Computed values

[r2SCAN+rVV10] OH-terminated α-cristobalite SiO2(101) with 4.9 single Si-OH groups per nm², band of the symmetric Si-O stretch of O bonded to two Si (mixed with the symmetric Si-O stretch of O bonded to C and Si; skeletal bend at Si bonded to four O; one mode per cell) at the reacting site after the step O-H* + Si(nPr)(OMe)3 → O-Si(OMe)3* + C3H8, 1.6 nm² per periodic cell (remark: not checked against measurements; the product may have lower forms): out-of-plane IR intensity per cell = 4.5 km/mol
[DFT (PBEsol)] clean (100) face of silicon with p(2×2)-ordered buckled dimers, band of the bend of CH bonded to two C and Hf (mixed with the C-C stretch of CH bonded to two C and Hf; the 4th highest in wavenumber of 6 such; 2 modes per cell) at the reacting site after the step HfCp(NMe2)3 → Hf(C5H5)(NMe2)2* + NMe2*, 1.2 nm² per periodic cell (remark: not checked against measurements; the product may have lower forms; rough, from few k-points): IIR per cell (in-plane, x + y) = 29 km/mol
[DFT (PBEsol)] bare β-Si3N4(0001), band of the C-C stretch of CH3 bonded to C (mixed with the rock of CH3 bonded to C; the highest in wavenumber of 3 such; 4 modes per cell) at the reacting site after the step Hf(NEtMe)4 → Hf(NEtMe)3* + NEtMe*, 1.5 nm² cell (remark: not checked against measurements; the product may have lower forms; rough, from few k-points): IIR per cell (in-plane, x + y) = 51 km/mol